Calculated properties

Cs4RhCuC4 in P-3m1, +1.5% biaxial strain in the (11-20) plane | vdW-DF (remark: doubtful) | conduction-band effective mass 0.55 m_0
MgHg3Sn2Se8 in #5 | GLLB-SC | conduction-band effective mass 0.11 m_0
ordered Hf0.5Zr0.5O2 in #115, -1% uniaxial strain along [100] | DFT-PBE | conduction-band effective mass 0.87 m_0
ZnBiAlS4 in #82 | DFT (LDA) | conduction-band effective mass 0.95 m_0
Sc2InAlN4 in #10 | mBJ | conduction-band effective mass 0.66 m_0
Al2B3N5 in #5 | DFT-PBEsol | conduction-band effective mass 0.40 m_0
Sn2HfS6 in P-3m1, -3% biaxial strain in the (0001) plane | PBE+D3(BJ) | conduction-band effective mass 0.47 m_0
Al2Se3 in Cc | vdW-DF-cx | conduction-band effective mass 0.20 m_0
SbGaS3 in #161, at 0.5 GPa | DFT-PBE (remark: doubtful) | conduction-band effective mass 0.84 m_0
K2SnF6 in #147 | optB88-vdW | conduction-band effective mass 0.78 m_0
Mg2GeSiN4 in Pc | vdW-DF | conduction-band effective mass 0.31 m_0
MnSbS3 in R-3, -2.4% biaxial strain in the (0001) plane | vdW-DF-C09 | conduction-band effective mass 0.77 m_0
SnSi7C8 in R3m | TPSS (remark: doubtful: the gap is so narrow that the bands may be inverted) | conduction-band effective mass 0.43 m_0
MgCd4ZnTe6 in #8, +1% biaxial strain in the (001) plane | GLLB-SC | conduction-band effective mass 0.11 m_0
CdBeSSe in #25 | DFT-PBEsol | conduction-band effective mass 0.18 m_0
HfGeTi2O8 in Pmm2 | PBE+D3(BJ) | conduction-band effective mass 0.56 m_0
ordered Sn0.5Ge0.5O2 in #65, -1.5% biaxial strain in the (010) plane | DFT-PBE | conduction-band effective mass 0.19 m_0
GeBi3SbTe7 in #156 | rVV10 | conduction-band effective mass 0.11 m_0
CaMnSe2 in #141 | DFT-PBE | conduction-band effective mass 0.64 m_0
Ga5AlN6 in #156, -0.5% biaxial strain in the (0001) plane | PBEsol+D3(BJ) | conduction-band effective mass 0.19 m_0
Zn8S3Se3Te2 in #156 | DFT (LDA) (remark: doubtful: the gap is so narrow that the bands may be inverted) | conduction-band effective mass 0.11 m_0
ordered Sc0.75In0.25N in #12, -1.5% biaxial strain in the (001) plane | DFT-PBEsol | conduction-band effective mass 0.33 m_0
10H-SiC in #156, at 15 GPa | DFT-PBE | conduction-band effective mass 0.47 m_0 [observed: SiC (α, wurtzite, P63mc) at ambient pressure: electron mass 0.6 m_e]
In2O3 in Pbca | DFT-PBE | conduction-band effective mass 0.13 m_0 [observed: In2O3 (cubic, Ia-3): electron mass 0.3 m_e]